Computed values

formula  symmetry  system  theory  remark  calculated band-gap energy [eV]
K₂HSBr  P2₁/m  (010) slab, 9.6 Å thick layer  GGA-PBEsol  -  3.1
Mg₂Sn₂GeO₈  C2/m  (100) slab, 10.0 Å thick layer  r2SCAN+rVV10  -  3.3
Sr4ZnIn3  P4/mmm  -  GGA-PBEsol  -  0.0
Ca₂CuSb  I4/mmm  -  HSE12s  doubtful: the gap is so narrow that the bands may be crossed or inverted  0.1
AgAuHgO4  P-1  -  HSE12  -  2.2
Nb₃WCN₃  P3m1  (11-20) slab, 7.3 Å thick layer  r2SCAN+D3(BJ)-ATM  -  0.0
Nb₂Ir₂GaBi  I-42d  -  r²SCAN  -  0.7
ZnPbF₆  R-3  (10-10) slab, 7.6 Å thick layer  sX-LDA  -  2.3
In₂GaP₃  P-4m2  -  HISS+SOC  -  1.9
PdAg₂F₅  C2/c  (110) slab, 9.6 Å thick layer  HSE  -  0.5
CoCuSn₄  P4/mmm  -  r²SCAN  -  0.0
Hf2ZrPt3Al3  Amm2  -  HISS+SOC  -  0.0
MgTaRh₂  P4/mmm  (110) slab, 10.7 Å thick layer  HSE  -  0.0
Mg₆MnGa₂  P-62m  -  HSE  not the ground state  0.0
SrPd2Au4  I4/mmm  (100) surface, 3.5 Å film  r²SCAN  -  0.0
Al5P3Sb2  Imm2  (100) surface, 4.1 Å film  r²SCAN  -  2.3